diamond cubic Si in Fd-3m, Ga on Si's site next to Sn on Si's site, charge 0, spin 1/2, about C3v symmetry, nucleus: Ga with 3 Si at 2.36 to 2.37 Å and 1 Sn at 2.66 Å, part of the defect, 2.66 Å from the atom with the most spin by PBEsol on HSE06 geometries (remark: probably depends on the cell's size) => local spin population from Voronoi analysis 0.079 electrons
baddeleyite-type hafnium dioxide, substitutional Zr impurity at the Hf site, charge -1, spin 1/2, about C1 symmetry, nucleus: Hf with 7 O at 2.03 to 2.24 Å, 3.34 Å from the atom with the most spin by r2SCAN on HSE06 geometries => local spin population from Voronoi analysis 0.051 electrons